Simulation summary

Q: What does r²SCAN give for La4IrIn3 (P4/mmm, No. 123)?
A: The mean Bader basin volume (La) is 24.4 Å³, the mean Bader basin volume (Ir) is 28.3 Å³ and the mean Bader basin volume (In) is 34.8 Å³.

Q: What does r²SCAN give for Mg4Pd3Ga (P4/mmm)?
A: The width of hyperbolic range is 0.00 eV and the mean interband ε2 from 800 to 2500 nm is 40.

Task: estimate the r²SCAN result for Sr2AgGeSi2 (Fmmm, No. 69).
Answer: resistivity times mean free path along worst axis 152 ×10⁻¹⁶ Ω m²

Task: estimate the r²SCAN result for Mg3Ag3Zn2 (Immm, No. 71).
Answer: mean Bader basin volume (Mg) 6.1 Å³, mean Bader basin volume (Ag) 27.4 Å³ and mean Bader basin volume (Zn) 18.1 Å³

Q: What does r²SCAN give for Pd7Ga3 (C2/m)?
A: The shear modulus is 55.0 GPa, the Young's modulus is 149 GPa, the Poisson ratio is 0.35, the density is 10.8 g/cm³, the hydrostatic bulk modulus is 167 GPa and the universal anisotropy index is 0.20.

Task: estimate the GW (G0W0 from r²SCAN) result for ZnPtF6 (R-3, No. 148).
Answer: theoretical least direct gap 5.71 eV, quasiparticle weight at valence top 0.77, quasiparticle weight at conduction bottom 0.79, theoretical band gap with spin-orbit coupling 5.58 eV and theoretical least direct gap with spin-orbit coupling 5.61 eV

Task: estimate the HSE result for Li2ScAsSe4 (P2/m, No. 10).
Answer: theoretical least direct gap 2.16 eV and theoretical band gap with spin-orbit coupling 1.63 eV

Task: estimate the r²SCAN result for PdPt5B3 (C2/m, No. 12).
Answer: nearest neighbours (Pt–B) 2.09 Å and nearest neighbours (Pd–B) 2.15 Å